Simulation summary

When the band of the symmetric C-H stretch of CH3 bonded to C (2 modes per cell) at the reacting site after the step O-H* + Hf(MeCp)2Me(OMe) → O-Hf(MeCp)2Me* + MeOH on α-cristobalite SiO2(101) with 4.9 single silanols per nm² (1.6 nm² cell) is calculated with PBEsol (remark: not checked against measurements; the product may have lower forms), the integrated IR absorption intensity per cell, polarised along the surface normal is 0.3 km/mol.
When the band of the antisymmetric deformation of CH3 bonded to three Ru (the higher in wavenumber of 2 such; one mode per cell) at the reacting site after the step AlMe3 → AlMe2* + Me* on (2×2)-O/Ru(0001), 0.25 ML in hcp hollow sites (computational cell 1.0 nm² in area) is calculated with r2SCAN+rVV10 (remark: not checked against measurements; the product may have lower forms), the integrated IR absorption intensity per cell, polarised along the surface normal is 0.3 km/mol.
When the band of the C-H stretch of CH bonded to two C and Hf (8 modes per cell) at the reacting site after the step Si-H* + Hf(MeCp)2Me(OMe) → Si-Hf(MeCp)2(OMe)* + CH4 on Si(100)-(2×1)-H phase with all dimers doubly occupied as H–Si–Si–H (computational cell 1.2 nm² in area) is calculated with rev-vdW-DF2 (remark: not checked against measurements; the product may have lower forms), the integrated IR absorption intensity per cell, polarised along the surface normal is 2.9 km/mol.
We ran rev-vdW-DF2 on the band of the symmetric Si-C stretch of CH3 bonded to Si (one mode per cell) at the reacting site after the step SiMe3(NMe2) → SiMe3* + NMe2* on bare (0001) surface of β-Si3N4 (computational cell 1.5 nm² in area) (remark: not checked against measurements; the product may have lower forms) and found that its integrated IR absorption intensity per cell, polarised along the surface normal is 1.1 km/mol.
We ran PBEsol on the band of the Hf-O stretch of OH bonded to Ga and Hf (one mode per cell) at the reacting site after the step O-HfCl3* + H2O → O-HfCl2(OH)* + HCl (earlier: HfCl4 binds at O-H and loses Cl as HCl) on amorphous InGaZnO4 with 6.9 OH per nm² (1.2 nm² cell) (remark: not checked against measurements; one small patch, and a learned potential made the glass; other bonds also changed, which the equation doesn't show; the product may have lower forms; rough, from few k-points) and found that its in-plane IR intensity per cell (x + y) is 220 km/mol.
We ran rev-vdW-DF2 on the band of the bend of OH bonded to two Hf (the 3rd highest in wavenumber of 4 such; 2 modes per cell) at the reacting site before the step O-H* + (O)2HfCl2* → (O)3HfCl* + HCl (earlier: HfCl4 binds at O-H and loses Cl as HCl, then the grafted group loses Cl as HCl to another O-H; one surface proton had also moved) on hydroxylated m-HfO2(001) surface at a bridging OH coverage of 7.6 nm⁻² (computational cell 1.1 nm² in area) (remark: not checked against measurements) and found that its integrated IR absorption intensity per cell, polarised along the surface normal is 48 km/mol.
When the band of the Ru-C stretch of C bonded to O and Ru (one mode per cell) at the reacting site after the step Ru(dmbd)(CO)3 → Ru(dmbd)(CO)2* + CO (dmbd = 2,3-dimethylbutadiene) on hydroxylated α-Al2O3(0001), with 15.3 bridging OH per nm² (1.4 nm² cell) is calculated with rev-vdW-DF2 (remark: not checked against measurements; the product may have lower forms; less sure, as it couples to atoms that were held), the integrated IR absorption intensity per cell, polarised along the surface normal is 1.5 km/mol.